Computed values

At the r2SCAN+rVV10 level, tetragonal (P42/nmc) HfO2 with Ce on 6.25% of the cation sites (clamped to the polar phase's (001) plane at 0% biaxial strain, in its own lowest orientation, one quasi-random Hf30Ce2O64 cell) shows an effective coordination number around Ce of 7.5, a mean bond length around Ce of 2.291 angstrom, an effective coordination number around Hf of 6.4, a mean bond length around Hf of 2.135 angstrom, an effective coordination number around O of 3.2 and a mean bond length around O of 2.143 angstrom.
At the r2SCAN+rVV10 level, t-phase ZrO2 (space group P42/nmc) with 6.25 cation% Ce (coherent with the (111) plane of the polar phase at +2% biaxial strain, in its own most stable orientation, one SQS supercell (Zr30Ce2O64)) shows an effective coordination number around Ce of 7.4, a mean bond length around Ce of 2.301 angstrom, an effective coordination number around Zr of 6.3, a mean bond length around Zr of 2.146 angstrom, an effective coordination number around O of 3.2 and a mean bond length around O of 2.155 angstrom.
According to r2SCAN+rVV10, antipolar Pbca-Hf0.5Zr0.5O2 with 6.25% of the host cations replaced by cerium (coherent with the (111) plane of the polar phase at +3% biaxial strain, in its own most stable orientation, one SQS supercell (Hf15Zr15Ce2O64)) has an effective coordination number around Ce of 6.8, a mean bond length around Ce of 2.294 angstrom, an effective coordination number around Hf of 6.8, a mean bond length around Hf of 2.157 angstrom, an effective coordination number around Zr of 6.7 and a mean bond length around Zr of 2.170 angstrom.